Calculated properties

r2SCAN meta-GGA predicts that Ba2Pd6InAs [R-3m] has a perceptual lightness L* of 76, a CIELAB a* of 0.00, a CIELAB b* (+ yellow, − blue) of -2 and a CIELAB chroma C* of 2.